Calculated properties

## 1T-Sc₂CCl₂
HSE06 results
computed direct band gap: 2.01 eV